{"formula": "InGaZnO4", "sg": "R3m", "case": "-4.5% uniaxial strain along [11-20]", "xc": "HSE", "volume [Å³/atom]": 11}